DFT results

AlBeCdAgS₄ in Pc, monoclinic, Pd_Ag defect | the study of a defect (r²SCAN+rVV10, against HSE06's band edges) | formation energy of the defect with the Fermi level at mid-gap, under growth conditions that favour it: 1.23 eV
MgCs₂GeCl₆ in Amm2, orthorhombic, S_Cl defect | the study of a defect (r²SCAN, against HSE06's band edges) | formation energy of the defect with the Fermi level at mid-gap, under growth conditions that favour it: -0.11 eV